Computed values

Compound & Space group & Case & Method & Remark & Result & observed \\
\hline
Au3Cu & Pmmn & - & HSE & doubtful: it includes the strain energy of another functional's geometry & energy of formation 0.0 eV/atom & Au3Cu (phase not stated): formation enthalpy -16.1 kJ/mol (298 K) \\
ordered Cd$_{0.75}$Zn$_{0.25}$S & Amm2, No. 38 & neutral Zn on the Cd site (site 1 of 2), cell size N$_{atoms}$ = 32 & HSE & - & calculated widest gap near the Fermi level 2.243 eV; calculated gap between filled and empty levels 2.243 eV & - \\
LuZnPO & C2/m & - & GGA-PBEsol & - & hole mass (harmonic mean over directions) 0.340 m_e & - \\
AuCuAgIn4 & P1 & - & r²SCAN & - & volume 21 Å³/atom & - \\
Hf$_{4}$IrZn$_{3}$ & Pmmm, No. 47 & - & HISS & - & density of states within about 0.4 eV of the Fermi level 0.380 states/eV per atom & - \\
Ba$_{3}$Zr$_{2}$TaO$_{9}$ & P$\bar{3}$m1, No. 164 & neutral Zr on the Ba site (site 2 of 2), cell size N$_{atoms}$ = 30 & revTPSS & - & density of states within about 0.4 eV of the Fermi level 0.262 states/eV per atom & - \\
CrPSe$_{4}$ & P$\bar{1}$, No. 2 & - & TASK & - & largest spin moment on one atom 3.491 μB & - \\
ordered Mg$_{0.5}$Zn$_{0.5}$Te & Pna2$_{1}$, No. 33 & (010) face, thickness t = 13.3 Å & r²SCAN+D3(BJ)-ATM & - & ionization energy 5.8 eV & - \\
InGa$_{4}$P$_{4}$Sb & Imm2, No. 44 & neutral Ga vacancy (next to 3 P and 1 Sb), cell size N$_{atoms}$ = 30 & r²SCAN & - & calculated widest gap near the Fermi level 0.372 eV; calculated gap between filled and empty levels 0.000 eV & - \\
Ta$_{2}$Sn$_{3}$Se$_{10}$ & P$\bar{1}$, No. 2 & neutral Ta vacancy, cell size N$_{atoms}$ = 30 & r²SCAN+D3(BJ) & - & density of states within about 0.4 eV of the Fermi level 0.275 states/eV per atom & - \\
Mg2BeHg9S6Te6 & Cm & - & HSE & - & energy of formation -0.4 eV/atom & - \\
rhombohedral Ni3Se2 & R32 & (10-10) surface, 10.3 Å film & GGA-PBEsol & - & density of states within about 0.2 eV of the Fermi level 0.643 states/eV per atom & - \\
Rh$_{3}$Pd & P4/mmm, No. 123 & (110) face, thickness t = 5.7 Å & GGA-PBEsol & - & density of states within about 0.2 eV of the Fermi level 1.758 states/eV per atom & - \\
lead(II) oxide (PbO) & P6$_{3}$mc, No. 186 & two-dimensional crystal, layer number N = 1 & HSE & - & ionization energy 5.2 eV & - \\
In$_{3}$Se$_{2}$S & P3m1, No. 156 & neutral Se on the S site (site 2 of 2), vs. pure elements, 36 atoms/cell & PET-OMat-S+D3(BJ) (machine-learned potential) & - & defect formation energy 0.2 eV & - \\
SrMg$_{4}$AgZn$_{2}$ & R$\bar{3}$m, No. 166 & In at the Ag position, 1-in-4 replacement & r²SCAN & - & lattice constant a 4.676 Å; lattice constant c 29.45 Å; mean distance from the doped site to its 8 nearest neighbours 2.927 Å; change in volume per atom 1.189 % & - \\
A15 trimolybdenum silicide & Pm$\bar{3}$n, No. 223 & Sr at the Mo position, 1-in-24 replacement & HSE & - & density of states within about 0.4 eV of the Fermi level 0.401 states/eV per atom & - \\
Sc$_{2}$InSe & P6$_{3}$/mmc, No. 194 & (11$\bar{2}$0) face, thickness t = 9.1 Å & r²SCAN+SOC & - & density of states within about 0.2 eV of the Fermi level 0.729 states/eV per atom & - \\
Hf$_{3}$MnN & Cmcm, No. 63 & - & HISS & - & calculated band gap 0.0 eV & - \\
V$_{3}$Pd$_{4}$ & Cmmm, No. 65 & Zn at the Pd position (15-fold site), 1-in-16 replacement & r²SCAN+SOC & - & density of states within about 0.4 eV of the Fermi level 0.804 states/eV per atom & - \\
Hf$_{2}$Zr$_{3}$N$_{4}$ & P$\bar{3}$m1, No. 164 & neutral Zr vacancy (6-fold site), cell size N$_{atoms}$ = 36 & r²SCAN & - & mean outward shift of the defect site's first shell of neighbours 0.072 Å; largest shift of a host atom 0.081 Å & - \\
TeAsCl & P6$_{3}$mc, No. 186 & two-dimensional crystal, 2-layer-thick film & HSE06+D3(BJ) & - & calculated smallest direct gap 1.065 eV; hole mass (harmonic mean over directions) 0.815 m_e & - \\
SrNiAl$_{2}$ & R3m, No. 160 & (11$\bar{2}$0) face, thickness t = 4.2 Å & r²SCAN & - & mean distance to the nearest neighbour 2.532 Å; distance between the film's outermost nuclei 2.454 Å; shortest distance between two atoms 2.369 Å & - \\
TaWMoP3 & P-6m2 & V substituting for Mo, 1 in 6 & rev-vdW-DF2 & - & density of states within about 0.4 eV of the Fermi level 0.431 states/eV per atom & - \\
Ti$_{2}$ZnN MAX phase & - & W at the Ti position, 1-in-16 replacement & GGA-PBEsol & - & substitution energy 1.8 eV & - \\
FeCo$_{5}$Ni$_{12}$ & Cmmm, No. 65 & (100) face, thickness t = 10.4 Å & r²SCAN & - & work function 4.7 eV & - \\
SnGe6Si & Cm & B substituting for Si, 1 in 4 & r²SCAN & - & density of states within about 0.4 eV of the Fermi level 0.104 states/eV per atom & - \\
BaTaNb3O6 & I4/mmm & - & TM & doubtful: it includes the strain energy of another functional's geometry & energy of mixing from BaNb4O6 and BaTa4O6 in the P4/mmm structure -5.538 meV/atom & - \\
Gd2Sn2O7 & Fd-3m & V substituting for Sn, 1 in 8 & DD-RSH-CAM & - & calculated gap between filled and empty levels 5.492 eV; net spin moment of the cell 57 μB; largest spin moment on one atom 6.980 μB & - \\
Pt2Ag5 & C2/m & (100) surface, 8.9 Å film & WC & - & calculated band gap 0.0 eV & - \\
Cu2CdGeTe4 & I-42m & Co substituting for Cu, 1 in 8 & HSE & doubtful: the moment doesn't fit the electron count, so bands are partly filled on this k-mesh & calculated widest gap near the Fermi level 0.534 eV; calculated gap between filled and empty levels 0.000 eV; net spin moment of the cell 2.75 μB; largest spin moment on one atom 2.413 μB & - \\
Mo$_{2}$NiAl$_{9}$ & P1, No. 1 & neutral Al vacancy (site 4 of 5), cell size N$_{atoms}$ = 36 & r²SCAN & - & density of states within about 0.4 eV of the Fermi level 0.446 states/eV per atom & - \\